Calculated properties

crystal; space group; case; observed; functional; theoretical energy band gap [eV]
Sn3GeO8; #65; -; -; HSE06@PBE; 2.7
Mo3P; #121; +0.8% uniaxial strain along [100]; unstrained Mo3P (I-42m): band gap 0 eV (a metal, no gap); BLYP; 0.0
SnSi3O8; C2/m; -; -; hybrid DFT (HSE06); 5.4
2H-SiC; -; +2.4% uniaxial strain along [1-100], other dimensions held; unstrained SiC (2H, P63mc): band gap 3.3 eV; GLLB-SC; 3.9
Sc2Ge2Te5; #164; at 8 GPa; -; GW (G0W0 from PBE); 0.4
MgZnTe2; #156; -; -; DFT (PBEsol); 1.3
W3MoS5Se3; #6; at 8 GPa; -; GW (G0W0 from PBE); 0.9
Rb5Cl4I; #123; on the lattice of Cs5Cl4I; -; PBE0@PBE; 5.2